DFT (PBE) gives the (010) surface of RuNi3N (space group C2/m) (11.8 Å film) a work function of 4.9 eV.

DFT (PBE) predicts that the (001) surface of PdTe2 (space group Pa-3) (16.9 Å film) (remark: doubtful: the k-mesh, or the interpolation on it, may be too coarse) has a work function of 4.7 eV.

DFT (PBE) predicts that the (110) surface of NbTe4 (space group P4/mcc) (18.4 Å film) has a work function of 3.9 eV.

r2SCAN meta-GGA gives the (110) surface of CoNiGeSi (space group No. 25) (8.9 Å film) a work function of 4.8 eV.